DFT results

InGa2AsP2 [I-4m2]; PET-MAD-S 1.6 (machine-learned potential); lowest ω_opt(Γ) (< 0 if imaginary) 73.96 cm^-1; mean phonon thermal conductivity κph at a temperature of 300 K 30.00 W m-1 K-1; basal-plane (⊥ c) lattice thermal conductivity at room temperature 32.65 W m-1 K-1; direction-averaged lattice contribution to the thermal conductivity at room temperature with every element isotopically pure 30.57 W m-1 K-1
Nb2AgC [P6_3/mmc]; HSE06; lowest ω_opt(Γ) (< 0 if imaginary) 34.67 cm^-1